[r2SCAN with independent particles and HSE06's gap, at 589 nm] Cs2HgCdF6 (Fm-3m), gap: HSE06, wavelength: 589, thickness: 500: refractive index at 589 nm, if that lies below the direct gap = 1.63, birefringence at 589 nm, if that lies below the direct gap = 0.000